Formula	Symmetry	Theory	Result
KNiP3O9	R3	r2SCAN+U	potassium phonon band centre 118 cm^-1; nickel phonon band centre 222 cm^-1; phosphorus phonon band centre 639 cm^-1; oxygen phonon band centre 534 cm^-1
Mg2FeIrO6	R3	r2SCAN+U	DOS-weighted average phonon frequency ωav 376 cm^-1; Debye temperature from the mean lattice vibrational frequency 721 K; widest phononic band gap 34 cm^-1; zero-point energy (ZPE) 69.9 meV/atom; specific heat capacity at constant volume cV (T = 298 K) 0.478 J g⁻¹ K⁻¹
CaLaPS	R3m	r2SCAN+rVV10	calcium phonon band centre 175 cm^-1; lanthanum phonon band centre 115 cm^-1; phosphorus phonon band centre 239 cm^-1; sulfur phonon band centre 196 cm^-1
Cs2P2S6	Immm	r2SCAN+rVV10	cesium phonon band centre 59 cm^-1; phosphorus phonon band centre 400 cm^-1; sulfur phonon band centre 231 cm^-1
CuRhO2	P63/mmc	r2SCAN	copper phonon band centre 165 cm^-1; rhodium phonon band centre 260 cm^-1; oxygen phonon band centre 531 cm^-1
DySCl	P21/c	r2SCAN	dysprosium phonon band centre 109 cm^-1; sulfur phonon band centre 248 cm^-1; chlorine phonon band centre 162 cm^-1
TaP	I41md	r2SCAN	DOS-weighted average phonon frequency ωav 258 cm^-1; Debye temperature from the mean lattice vibrational frequency 494 K; widest phononic band gap 121 cm^-1; zero-point energy (ZPE) 47.9 meV/atom; specific heat capacity at constant volume cV (T = 298 K) 0.204 J g⁻¹ K⁻¹
cadmium thiogallate (CdGa2S4)	-	r2SCAN	cadmium phonon band centre 99 cm^-1; gallium phonon band centre 183 cm^-1; sulfur phonon band centre 261 cm^-1
Zn3Al2Se6	R3	r2SCAN	zinc phonon band centre 144 cm^-1; aluminum phonon band centre 309 cm^-1; selenium phonon band centre 153 cm^-1
TmBi2O4I	P4/mmm	r2SCAN	thulium phonon band centre 119 cm^-1; bismuth phonon band centre 114 cm^-1; oxygen phonon band centre 388 cm^-1; iodine phonon band centre 74 cm^-1
CaSn2O5	P-1	r2SCAN	calcium phonon band centre 240 cm^-1; tin phonon band centre 203 cm^-1; oxygen phonon band centre 435 cm^-1
Sr3La4O9	R3	r2SCAN	strontium phonon band centre 127 cm^-1; lanthanum phonon band centre 137 cm^-1; oxygen phonon band centre 303 cm^-1
Zn(AsF6)F	Imma	r2SCAN	zinc phonon band centre 177 cm^-1; arsenic phonon band centre 348 cm^-1; fluorine phonon band centre 343 cm^-1
V2(SO4)3	C2/c	r2SCAN+U	vanadium phonon band centre 285 cm^-1; sulfur phonon band centre 684 cm^-1; oxygen phonon band centre 520 cm^-1
RbCuCl3	C2/c	r2SCAN+rVV10	rubidium phonon band centre 63 cm^-1; copper phonon band centre 149 cm^-1; chlorine phonon band centre 162 cm^-1
Ga2AlTe3	C2/m	r2SCAN+rVV10	gallium phonon band centre 158 cm^-1; aluminum phonon band centre 282 cm^-1; tellurium phonon band centre 104 cm^-1